According to r2SCAN meta-GGA, CsAuSi (space group #194) has a shear modulus μ of 6 GPa and an elastic modulus of 17 GPa. According to r2SCAN meta-GGA, the (001) surface of LiMgGa (space group Pnma) has a surface energy per unit area of 0.6 J m⁻². At the r2SCAN meta-GGA level, MgBeSiO4 (space group #62) (remark: without LO-TO splitting) shows a highest Γ-point phonon frequency of 1049 cm^-1. At the r2SCAN meta-GGA level, Ti4B2S3 (space group #187) shows a formation energy per atom of -1.4 eV atom⁻¹. At the r2SCAN meta-GGA level, Mg3TiO3N (space group #123) shows a volume of 9 Å³ per atom. According to r2SCAN meta-GGA, the (01-15) surface of TiTaRe2 (space group R-3m) has a surface energy per unit area of 3.5 J m⁻². At the HSE06, with r2SCAN's spin-orbit correction level, Rb5TaTl2As4 (space group Pnma) shows a computed photodiode band gap of 2.00 eV. At the vdW-DF3-opt2 level, Ga3SiAsTeSe2 (space group #156) shows a formation energy per atom of -0.3 eV atom⁻¹. According to an independent-particle absorption spectrum (r2SCAN, shifted to HSE06's gap), CuAlGeSiAs4 (space group #82) (gap: HSE06, wavelength: 193, thickness: 500) has a computed energy of the absorption threshold above the fundamental gap of 0.29 eV, an optical constant n at 193 nm of 1.67 and a birefringence at a wavelength of 193 nm of 0.029. At the r2SCAN meta-GGA level, a (0 1 3)-oriented surface of TaNiGe (space group #62) (NM calculation) shows a surface energy per unit area of 2.2 J m⁻². At the HSE06 hybrid DFT level, CaAlBS4 (space group #40) shows a computed minimum direct band gap of 4.14 eV. According to Boltzmann equation in PET-MAD, on a structure that the potential relaxed and DFT didn't, Mg2Zr7O16 (space group P-1) (temperature: 300) has a ratio of coherences' conductivity κ_C to total lattice thermal conductivity at 300 K (Boltzmann equation, machine-learned force field) of 47.52 %, a 4-phonon scattering normalised by total scattering for heat-transporting modes at 300 K (phonon Boltzmann equation, MLFF) of 5.8 %, a mean free path above which phonons carry half of the heat at 300 K (Boltzmann transport, machine-learned potential) of 8.7 nm, a lattice thermal conductivity κ_a at 300 K (Boltzmann transport, ML potential) of 2.06 W/m·K, a κ_L along b at 300 K (BTE, MLIP) of 2.20 W/m·K and a κ_L,c(300 K) from MLIP + phonon BTE of 2.29 W/m·K. At the r2SCAN meta-GGA level, Mg3Cd3In (space group #146) shows a volume of 22 Å³ per atom. According to GGA-PBEsol, the (10-10) surface of LaPd2Cd3 (space group P6/mmm) has a surface energy per unit area of 0.9 J m⁻². At the derived from AMSET without the carriers' screening of phonons (r2SCAN's bands fitted to HSE06's, with spin-orbit coupling), and from the phonons' Boltzmann equation (r2SCAN+U+rVV10) level, CuGaCl4 (space group #112) (temperature: 300, bands: hse06, carriers: electrons, doping: 19) shows a maximum figure of merit zT under electron doping at 300 K based on the computed lattice thermal conductivity of 0.04. According to r2SCAN meta-GGA, TiSn3O8 (space group #65) has a crystallographic density D_x of 6.31 g/cm3, a formation energy ΔE_cp relative to the most competing phases of 26 meV per atom and a cohesive energy E_c of 5.31 eV atom⁻¹.